Crystal & System & Theory & Remark & Total adsorption energy of the two co-adsorbed reactants (negative for exothermic adsorption) [eV] & Overall reaction energy (isolated reactants to isolated products) [eV] & Adsorbed product complex energy with respect to the isolated reactants [eV] & Energy cost of releasing both volatile products from the surface into the gas phase [eV] \\
\hline
α-cristobalite SiO$_{2}$(101) at a single-silanol coverage of 4.9 groups/nm² & etch step (*CH2)Si(CH3)3 + HF(g) + H2O(g) → *CH3 + H2O(g) + SiF(CH3)3(g) (HF breaking the last Si-C back bond, with H2O as the proton's relay), cell area 1.63 nm² & rev-vdW-DF2//r²SCAN+rVV10 & not checked against measurements & -1.37 & -1.26 & -1.99 & 0.73 \\
β-Si$_{3}$N$_{4}$(0001) with 6.0 NH and 6.0 Si-H per nm² & etch step (*N)2(*NH)SiH + HF(g) + NH3(g) → (*N)2(*NH)SiF + H2(g) + NH3(g) (HF replacing H, with NH3 as the proton's relay), cell area 1.50 nm² & RPBE//r²SCAN+rVV10 & not checked against measurements & -0.56 & -1.32 & -1.27 & -0.05 \\